Calculated properties

Crystal & Space group & Theory & Result \\
\hline
hexagonal nickel nitride & - & DFT-r2SCAN & rms displacement along one axis at 0 K (Ni) 0.041 Å; rms displacement along one axis at 0 K (N) 0.051 Å \\
InAl$_{7}$N$_{8}$ & Cm, monoclinic & DFT-r2SCAN & rms displacement along one axis at 0 K (In) 0.032 Å; rms displacement along one axis at 0 K (Al) 0.042 Å; rms displacement along one axis at 0 K (N) 0.048 Å \\
tetragonal magnesium cobalt hydride & - & DFT-r2SCAN & rms displacement along one axis at 0 K (Mg) 0.058 Å; rms displacement along one axis at 0 K (Co) 0.040 Å; rms displacement along one axis at 0 K (H) 0.143 Å \\
AuCN & P6mm & r²SCAN+rVV10 & rms displacement along one axis at 0 K (Au) 0.040 Å; rms displacement along one axis at 0 K (C) 0.065 Å; rms displacement along one axis at 0 K (N) 0.068 Å \\
DyCuCd & P-62m, hexagonal & DFT-r2SCAN & rms displacement along one axis at 0 K (Dy) 0.037 Å; rms displacement along one axis at 0 K (Cu) 0.048 Å; rms displacement along one axis at 0 K (Cd) 0.041 Å \\
CaMg$_{2}$SbN & P4/mmm, tetragonal & DFT-r2SCAN & rms displacement along one axis at 0 K (Ca) 0.046 Å; rms displacement along one axis at 0 K (Mg) 0.062 Å; rms displacement along one axis at 0 K (Sb) 0.039 Å; rms displacement along one axis at 0 K (N) 0.057 Å \\
ZrOTe & P4/nmm & r²SCAN+rVV10 & rms displacement along one axis at 0 K (Zr) 0.035 Å; rms displacement along one axis at 0 K (O) 0.052 Å; rms displacement along one axis at 0 K (Te) 0.037 Å \\
PbBAsO$_{5}$ & P3$_{1}$, trigonal & DFT-r2SCAN & rms displacement along one axis at 0 K (Pb) 0.037 Å; rms displacement along one axis at 0 K (B) 0.052 Å; rms displacement along one axis at 0 K (As) 0.036 Å; rms displacement along one axis at 0 K (O) 0.063 Å \\
MgCoF$_{6}$ & R-3, rhombohedral & r²SCAN+U & rms displacement along one axis at 0 K (Mg) 0.052 Å; rms displacement along one axis at 0 K (Co) 0.036 Å; rms displacement along one axis at 0 K (F) 0.061 Å \\
rhodium sesquisulfide & R-3c, rhombohedral & DFT-r2SCAN & rms displacement along one axis at 0 K (Rh) 0.032 Å; rms displacement along one axis at 0 K (S) 0.043 Å \\
Y4CoCr3O12 & P-1 & r²SCAN+U & rms displacement along one axis at 0 K (Y) 0.035 Å; rms displacement along one axis at 0 K (Co) 0.033 Å; rms displacement along one axis at 0 K (Cr) 0.034 Å; rms displacement along one axis at 0 K (O) 0.053 Å \\
Cu$_{2}$HgSiTe$_{2}$Se$_{2}$ & C2, monoclinic & r²SCAN+rVV10 & rms displacement along one axis at 0 K (Cu) 0.054 Å; rms displacement along one axis at 0 K (Hg) 0.044 Å; rms displacement along one axis at 0 K (Si) 0.050 Å; rms displacement along one axis at 0 K (Te) 0.039 Å; rms displacement along one axis at 0 K (Se) 0.043 Å \\